Simulation summary

When Mg3ZnSe4 (space group P-43m) is calculated with DFT-PBEsol, the frequency of the lowest Γ-point optical mode (negative values denote imaginary frequencies) is 71.03 cm^-1, the ε∞ (isotropic average) is 5.340, the n_avg (long-wavelength limit, mean over directions) is 2.311 and the extraordinary minus ordinary refractive index is 0.000. We ran DFT-PBEsol on NaAcPb2Se3S (space group Immm) and found that its me* is 0.13 m_e.